DFT results

We ran r²SCAN+U on triclinic MgMn2GaO6 (P1) and found that its elastic modulus c44 is 84.0 GPa, its elastic modulus c55 is 72.2 GPa, its elastic modulus c66 is 100 GPa, its elastic modulus c14 is -3.6 GPa, its elastic modulus c15 is 1.1 GPa and its elastic modulus c16 is 12.8 GPa.